Be1 Os1 Si1(210) surface (Pnma); r²SCAN; E_vac − E_F 4.88 eV
Ge2 Ni1(110) surface (Pnnm), spin polarisation off; r²SCAN; E_vac − E_F 4.56 eV
As2 Ba1 Ir1(131) surface (Cmcm); r²SCAN; E_vac − E_F 3.43 eV
N4 Re1 Ti2(100) surface (P4/nmm); GGA-PBEsol; E_vac − E_F 3.91 eV